Computed values

Within HSE06 hybrid DFT, a substitutional Ge impurity at the As site (next to 4 In) in triclinic As3GaIn3P (P1, #1) (site fraction 1/12) is found to have a theoretical widest gap near the Fermi level of 0.417 eV and a theoretical gap between filled and empty levels of 0.000 eV.
trigonal Cu2GeS4Sr (P3_221, #154) was studied in DD-RSH-CAM, where its theoretical widest gap near the Fermi level equals 3.010 eV and its theoretical gap between filled and empty levels equals 3.010 eV. Experimentally, Cu2GeS4Sr (trigonal) has a band gap of 2.8 eV.
Within DSH, a neutral Br vacancy in monoclinic Al2BrClS2 (Cm, #8) (36-atom supercell) is found to have a theoretical widest gap near the Fermi level of 3.524 eV, a theoretical gap between filled and empty levels of 3.524 eV, a net spin moment of the cell of 1 μB and a largest spin moment on one atom of 0.272 μB.
FrCuO (Cmcm) was studied in r²SCAN-L, where its theoretical widest gap near the Fermi level equals 0.990 eV and its theoretical gap between filled and empty levels equals 0.990 eV.